{"formula": "Nb_Al at the Σ3 (111)[1-10] STGB in CsCl-type RhAl", "case": "most stable site, solute coverage of 1 atom per 0.61 nm²", "xc": "DFT (r2SCAN)", "shortest Nb-Rh distance from the solute [Å]": 2.56, "shortest Nb-Al distance from the solute [Å]": 2.90, "Voronoi volume V_V of solute Nb [Å^3]": 13.8}